DFT results

Y(Hf) in baddeleyite-type HfO2 (overall spin moment 2 μB when the defect charge is +1, 1 μB when it is 0) was studied in HISS (remark: the same atoms are lower as another defect; the host also self-traps holes; such values missed their lab check), where its vertical photoionisation energy for hole release from charge state +1 equals 2.07 eV. Within DD-r2SCAN, As on Si's site in beta-Si3N4 [P63/m] (net spin 0 μB at charge -1 and 1 μB at charge -2) (remark: it has rearranged away from the named sites; one charge is never the lowest (negative U); such values missed their lab check) is found to have a vertical optical ionization energy, electron to the conduction band, initial charge state -2 of 3.28 eV and a photon energy of vertical emission on hole capture at charge -2, if radiative of 3.67 eV. Within r²SCAN, the H(i)–As(Si) center in α-quartz SiO2 (μ_tot(q = -1) = 1 μB, μ_tot(q = -2) = 0 μB, q = -2 in a metastable atomic configuration) (remark: it has rearranged away from the named sites; one charge is never the lowest (negative U); the pair isn't bound at some charges; one charge would lose its carrier to a band; such energies were too low in their lab check) is found to have a vertical optical ionization energy, electron to the conduction band, initial charge state -2 of 1.77 eV and a photon energy of vertical emission on hole capture at charge -2, if radiative of 4.84 eV. Within DD-r2SCAN, the Va(O)–Li(Zn) center in InGaZnO4 [No. 10] (cation-ordered structure, O site coordinated by 3 In + 1 Zn (mean distance 2.12 Å), total magnetic moment 1 μB for q = 0 and 0 μB for q = -1) (remark: one charge is never the lowest (negative U); such values missed their lab check) is found to have a vertical optical ionization energy, electron to the conduction band, initial charge state -1 of 1.62 eV and a photon energy of vertical emission on hole capture at charge -1, if radiative of 2.46 eV.